Calculated properties

formula; space group; system; theory; result
Se2 Tl1 Tm1; R3̄m, No. 166; -; r2SCAN+rVV10; average electron effective mass 0.86 mₑ
Li1 O7 P2 W1; P2₁, No. 4; -; r2SCAN+U shifted to the HSE06 gap; "energy at which direct absorption first reaches 1 per micrometre 4.64 eV; calculated absorption onset energy minus bandgap 1.25 eV; energy at which direct absorption first reaches 10 per micrometre 6.99 eV; direct optical absorption coefficient α at λ = 589 nm 0.00 per μm; photovoltaic efficiency limit of a 0.5 μm film from direct optical transitions 0.0 %"
La3 Mg1 Zn8; R3m, No. 160; -; r2SCAN; "shear modulus μ 21.2 GPa; elastic modulus (E) 57.0 GPa; Poisson's ratio (μ) 0.34; calculated density 6.65 g/cm3; bulk modulus B 60.9 GPa; A^U 0.45"
Ag1 Ba1 F1 Po1; P4/nmm, No. 129; -; r2SCAN+rVV10; average electron effective mass 0.23 mₑ
Zn3O(SO4)2; P21/m; -; r2SCAN with spin–orbit coupling; "spin-splitting energy ΔE (VB) 0.00 meV; spin-splitting parameter α of the valence band 0.00 eV Å; energy separation of the spin-split conduction bands 0.00 meV; SOC-induced spin-splitting parameter α (conduction band) 0.00 eV Å"
Ba1 Pd1 Rh1 Sn2; I4̄m2, No. 119; -; r2SCAN; "interband part of Im ε(ω) at a photon energy of 0.5 eV 42; interband part of Im ε(ω) at a photon energy of 0.75 eV 23; interband part of Im ε(ω) at a photon energy of 1 eV 15; interband part of Im ε(ω) at a photon energy of 1.25 eV 14; interband part of Im ε(ω) at a photon energy of 1.5 eV 10; interband part of Im ε(ω) at a photon energy of 2 eV 7.8"
Ga8 La3 Rh3; C2/m, No. 12; -; r2SCAN; "free-carrier plasma frequency 2.71 eV; root mean square (RMS) electron velocity on the Fermi surface 4.16 ×10⁵ m/s; ρ0 × λ 29.9 ×10⁻¹⁶ Ω m²; lowest plasma frequency ωp 1.82 eV; maximum plasma energy ħω_p 3.62 eV; electrical resistivity times electron mean free path (ρ·λ) for transport along the best axis 17.2 ×10⁻¹⁶ Ω m²"
F7 Hg3 K1; C2/m, No. 12; -; r2SCAN; energy separation between the two highest valence bands 0.19 eV
ScNb3Se6; P63/mcm; -; r2SCAN; "density-of-states mass of conduction electrons 1.1 mₑ; effective density of states for electrons at T = 300 K 2.9e+19 cm^-3; splitting between the lowest and second-lowest conduction bands 0.38 eV; hole effective mass 0.40 mₑ; mdh* 0.38 mₑ; Nv at 300 K 5.9e+18 cm^-3"
Pt2 Ta3 V3; R32, No. 155; -; r2SCAN; calculated Eg 0.00 eV
Al4 Mo2 Zr1; I4/mmm, No. 139; -; r2SCAN; "real part of the dielectric function at 633 nm 0.11; imaginary dielectric function ε2(633 nm) 17"
Cu5 Ge1; C2/m, No. 12; -; r2SCAN; "colour parameter L* 83; redness (a*) 3; CIELAB yellow-blue coordinate b* 3; CIE 1976 a,b chroma 4"
Ag2 Sc8 Sn1; C2/m, No. 12; -; r2SCAN; elastic stiffness C46 7.4 GPa
Cu1 F6 Ti1; C2/c, No. 15; -; r2SCAN+U; "number of electrons in occupied 3d states per Cu atom 9.0; DOS-weighted average of E − E_VBM over occupied Cu 3d states -2.74 eV; number of electrons in occupied 3d states per Ti atom 1.7; DOS-weighted average of E − E_VBM over occupied Ti 3d states -3.81 eV; number of electrons in occupied 2p states per F atom 5.6; DOS-weighted average of E − E_VBM over occupied F 2p states -2.78 eV"
Ir1 Pt5; Cmmm, No. 65; -; r2SCAN; bulk modulus B0 287 GPa
Am1 C2 Li1 O6; C2/c, No. 15; -; r2SCAN; E_f -2.17 eV atom⁻¹
Cs2 Se3 Sn2; P1̄, No. 2; 119Sn Mössbauer parameters; r2SCAN+rVV10; "Sn isomer shift relative to CaSnO₃ or SnO₂ 2.95 mm/s; quadrupolar splitting for Sn 1.15 mm/s; Vzz at the Sn nucleus -13.8 ×10²¹ V/m²; tin electric field gradient (EFG) asymmetry parameter 0.14"
Ca1 Ga2 Se4; Fddd, No. 70; -; r2SCAN shifted to the HSE06 gap; "a-axis refractive index at 589 nm 2.78; real part of the refractive index for E ∥ b at 589 nm 2.58; RI at 589 nm (along c) 2.53"
Cu2 Mg1 Sr1; Pmmn, No. 59; -; r2SCAN; "average Bader volume per Sr atom 22.6 Å^3; average Bader volume per Mg atom 11.0 Å^3; average Bader volume per Cu atom 29.1 Å^3"
Rh1 Ru2 Sc3; P4/mmm, No. 123; -; r2SCAN; "colour parameter L* 70; redness (a*) -3; CIELAB yellow-blue coordinate b* 2; CIE 1976 a,b chroma 4"
BaAu2O4; I41/a; -; r2SCAN; E_f -1.22 eV atom⁻¹
Rb2ScIO6; R-3m; -; r2SCAN; "minimum I–O interatomic distance 1.88 Å; minimum Sc–O interatomic distance 2.09 Å; minimum Rb–O interatomic distance 2.79 Å"
Hg4 K3 Na4; Immm, No. 71; -; r2SCAN; electronic density of states N(EF) with SO coupling 0.41 per eV per atom
Ca3 Ni2 O14 Si4; C2/c, No. 15; -; HSE06; magnitude of the largest Ni magnetic moment within atomic spheres 0.94 μ_B